formula & symmetry & system & method & remark & result \\
\hline
magnesium-doped GaSb (F-43m) with a dopant concentration of 5.5×10²⁰ atoms/cm³ (3.12% of the gallium replaced) & - & periodic array of neutral dopants, at the undoped r2SCAN+rVV10 lattice, no spin-orbit coupling & TASK on r2SCAN geometries & not checked against measurements & band velocity relative to the undoped band's (corrected for the array's band folding, at the Fermi surface) 0.96; spectral weight kept by the unfolded band (at the Fermi surface) 96 %; share of the band on Mg (at the Fermi surface) 0.4 %; share of the band on the replaced atom before doping (at the Fermi surface) 0.7 % \\
aqueous-phase [Ti(C6H6O7)(OH)(H2O)2]+ & - & octahedral, singlet, ligand bound by 1 alcohol O and 2 carboxyl O, protonated at carboxyl O ×2; ligand, in any protonation state: citrate & ωB97M-V/SMD//B3LYP-D4 with 12 explicit outer waters & - & total intrinsic atomic orbital charge on the outer waters 0.55 e \\
clean Pd(111) & - & ordered monolayer of the amine C4H11N (R-NH2 → RNH2*, R = butyl), 4.36 molecules per nm², 2 per cell & rev-vdW-DF2 & this kind of calculation missed its lab check; r2SCAN+rVV10's magnetism here may be an artefact; such changes were mostly too negative & change in work function on coating -2.94 eV \\
aqueous Ge–Si oxidation reaction between H2O2 and the GeH2(SiH3)–SiH3 molecular cluster model of SiGe & - & 4 further explicit waters, etchant at 1 mol/L, multistep oxidation & PBE0-D3(BJ)/SMD//B3LYP-D4 & this method missed its lab check & Gibbs energy of the reactant complex relative to the separated reactants (25 °C) 26.6 kJ/mol; Gibbs energy of the intermediate relative to the separated reactants (with the bond whole, 25 °C) 96.5 kJ/mol; Gibbs energy of the second transition state relative to the separated reactants (Ge-O forms, Ge-Si breaks, O-O breaks and H transfer, 25 °C) 107.2 kJ/mol; Gibbs energy of the product complex relative to the separated reactants (25 °C) -378.7 kJ/mol \\
TiN & Fm-3m & Os migration by the vacancy mechanism, on Ti's site, paired with a vacancy of Ti, rich limits set by the pure elements or spontaneous vacancies, ignoring other compounds & RPBE on r2SCAN geometries & the same calculation in r2SCAN missed its lab check; diffusion in real samples may be far faster & activation energy of diffusion with equilibrium vacancies (Ti-rich) 4.70 eV; activation energy of diffusion with equilibrium vacancies (N-rich) 2.94 eV \\
transition state in the aqueous oxidation of the Si-H bond of Si-H on the dimer of a nine-atom cage cut from Si(100) and capped with H (a cluster model of silicon) by peracetic acid with HF & - & 3 further explicit waters, etchant at 1 mol/L, its parts already together, one-step oxidation; at this point: Si-O forms, H-O forms, Si-H breaks, O-O breaks and 4 H transfers & B3LYP-D4/C-PCM & - & Si-H distance (bond to the leaving group) 1.559 Å; magnitude of the imaginary frequency 583 cm-1; Si-O distance (forming bond) 1.825 Å; angle between the forming bond and the bond to the leaving group 63 degrees \\
zinc-blende Si0.5Ge0.5 & - & antimony atom occupying a silicon lattice site complexed with a fluorine interstitial defect, an ordered alloy, charge 0, Cs symmetry, local vibrational mode: the 2nd highest of 5 found about its light atoms, mostly of atoms other than the defect's F & DFT (r2SCAN) & the defect has a further local mode, which wasn't calculated & share of the mode's kinetic energy (on a Si 1.84 Å from the defect's F) 0.39; share of the mode's kinetic energy (on a nearby Ge, the higher in share of 2 such) 0.05; share of the mode's kinetic energy (on a nearby Ge, the lower in share of 2 such) 0.04 \\
gallium dangling bond back-bonded to three nitrogen atoms near the interface of HfO2 with the (0001) surface of GaN & - & 0.7 Å into the GaN from interface 1, the Ga face, (0001), of GaN against HfO2, total charge 0, reaction: Ga• + HF → Ga-F + H & r2SCAN + transition-state theory with a kT/h prefactor & one path at one site in one model; the released atom ends up bonded, not free; not checked against measurements & log10 of the zero-point-corrected forward rate per second (at 125 °C) 5.3; log10 of the zero-point-corrected forward rate per second (at 400 °C) 8.7 \\
NH2/NH-terminated β-Si3N4(0001) (6.0 NH2 nm⁻², 6.0 NH nm⁻²) & - & reaction N-SiH2(NEt2)* + NH2 → N-SiH(NH2)(NEt2)* + H (ligand's substitution by a radical; following N-H* + SiH2(NEt2)2 → N-SiH2(NEt2)* + HNEt2; the grafted Si is bonded to one NH of the surface), 1.50 nm² cell & HSE06-D3(BJ)//r2SCAN+rVV10 & not checked against measurements; an electron probably moves on adsorption; the surface has already gained unpaired spins & adsorption energy before reaction (negative if bound) -0.54 eV \\
clean Ir(111) & - & C atom (bonded to 3 H and C; one of 3 alike) of intact adsorbed dicobalt hexacarbonyl tert-butylacetylene, coverage 0.63 per nm² & r2SCAN ΔSCF on r2SCAN+rVV10 geometries & not checked against measurements; partly dissociated, with a bond stretched by over 18%; at best metastable, as a reacted form is lower & core-level C 1s binding-energy shift (relative to C bonded to 3 H and C in gaseous CCTBA, after adding the adsorbate-free surface's work function) -1.48 eV; initial-state part of the C 1s shift (relative to C bonded to 3 H and C in gaseous CCTBA, after adding the adsorbate-free surface's work function) 0.51 eV; final-state (screening) part of the C 1s shift (relative to C bonded to 3 H and C in gaseous CCTBA, after adding the adsorbate-free surface's work function) -1.99 eV \\
BaZrO3 & Pm-3m & (100) surface, cubic perovskite structure, 16.8 Å slab, relaxed in the 1×1 cell, cut between atomic planes 2.10 Å apart, with Zr and O outermost on one side and Ba and O on the other & DFT (r2SCAN) & may depend on the slab's thickness; may be a surface state & depth of the highest filled level below the vacuum level (on the side cut with Zr and O outermost) 4.94 eV; depth of the highest filled level below the vacuum level (on the side cut with Ba and O outermost) 3.27 eV \\
ordered Hf0.5Zr0.5O2 & Pc, #7 & aluminum atom occupying a hafnium lattice site complexed with a lanthanum atom occupying a zirconium lattice site, polar orthorhombic phase, Hf and Zr in alternate (001) planes, charge -1, spin 1/2, about C1 symmetry, nucleus: Zr with 7 O at 2.06 to 2.28 Å, 2.14 Å from the atom with the most spin & DD-PBE0 on HSE06 geometries & this charge is never the stable one; the isotropic part is numerically unsure by about 3 MHz; the isotropic part lacks core polarization & isotropic ⁹¹Zr hyperfine coupling a 12.5 MHz \\
hydroxylated monoclinic HfO2(-111) surface (2.3 terminal OH/nm², 2.3 bridging OH/nm²) & - & O atom (bonded to C, and to 2 Hf of the surface) of intact adsorbed Cr(CO)6, coverage 0.76 per nm² & r2SCAN ΔSCF on r2SCAN+rVV10 geometries & its lab check passed, but had no case like this; a bond of the surface opens & initial-state part of the O 1s shift (relative to the substrate's own line) 1.06 eV \\
anatase TiO2 & I41/amd & Co on Ti's site, charge +1, spin 1, about Cs symmetry, nucleus: Ti with 6 O at 1.94 to 2.00 Å, 3.01 Å from the atom with the most spin & hybrid DFT (HSE06) & not checked against measurements; a lower, rearranged state exists & quadrupole coupling eQVzz/h of ⁴⁷Ti 6.98 MHz; field-gradient asymmetry η 0.20 \\
amorphous In-Zn oxide (In:Zn = 2:1) & - & O atom (bonded to 3 In and 1 Zn at 2.03 to 2.48 Å), defect-free, quenched sample 8 & HSE06 on r2SCAN geometries & such values missed their lab check; a learned potential made the glass & quadrupole coupling C_Q of ¹⁷O 2.73 MHz \\
amorphous Ga-Zn oxide (Ga:Zn = 5:1) & - & O atom (bonded to 3 Ga; 3.52 Å from the defect) at interstitial H (charge -1; as a hydroxyl; nearest metals Ga at 2.5 Å, Zn at 2.6 Å, Ga at 2.7 Å, Zn at 2.8 Å and Ga at 3.0 Å) & DFT (r2SCAN) & such values missed their lab check; a learned potential made the glass; metals trap two of the electrons & quadrupole coupling C_Q of ¹⁷O 5.89 MHz; field-gradient asymmetry η 0.04 \\